First-principles data

Crystal  Symmetry  Case  Method  Remark  Specific surface energy [J m-2]
GaSe  P63/mmc  (10-10) surface, 6.5 Å film  revPBE+D3(BJ)  doubtful: it includes the strain energy of another functional's geometry  0.7
In₂GaP₃ (100)  I-4m2  6.1 Å slab  LDA  doubtful: it includes the strain energy of another functional's geometry  0.9
Pt₄InSb (010)  C2/m  5.9 Å slab  PET-OMAD-S (machine-learned potential)  -  1.5
α-quartz BeF2  P3121  (0001) surface, 7.0 Å film  r2SCAN  -  1.0